Computed values

- aqueous cleavage of the Si-C bond of SiF3-C≡CH (a cluster model of a low-k film, as made or after a plasma) by OH⁻, associative pathway, 3 additional explicit waters, etchant concentration 1 mol/L: ωB97M-V/SMD//B3LYP-D4 (remark: this method missed its lab check; no saddle was found, so a constrained structure stands in for it) ΔE_elec of TS1 (Si–O formation, H transfer) vs. separated reactants -22.3 kJ/mol
- Si–N bond-breaking reaction between H3PO4 and SiF3-NHSiH3 (silicon nitride in the cluster approximation) under aqueous conditions, 1 M etchant, no further explicit water, associative path: ωB97M-V/SMD//B3LYP-D4 (remark: this method missed its lab check; no saddle was found, so a constrained structure stands in for it) electronic energy of the first transition state (Si-O bond formation) relative to the separated reactants -22.2 kJ/mol
- the aqueous cleavage of the Ti-O bond of Ti(OH)F2-OTi(OH)3 (a cluster model of TiO2) by HCl, 3 further explicit waters, etchant at 1 mol/L, its parts already together, a path on which the metal first binds the new group: ωB97M-V/SMD//B3LYP-D4 (remark: this method missed its lab check; the vibrations don't confirm a saddle; includes the metal's uptake of water; the metal may hold too few waters; forms with a further bridge, which can be much lower, were left out) electronic energy of the first transition state (Ti-Cl bond formation) relative to the separated reactants -80.3 kJ/mol
- aqueous-phase scission of the germanium–oxygen bond in GeH(SiH3)2-OH (a molecular model for SiGe) by the F⁻ ion, associative pathway, 3 additional explicit waters, etchant concentration 1 mol/L: ωB97M-V/SMD//B3LYP-D4 (remark: this method missed its lab check; no saddle was found, so a constrained structure stands in for it) electronic energy of the first transition state (Ge-F bond formation) relative to the separated reactants -3.9 kJ/mol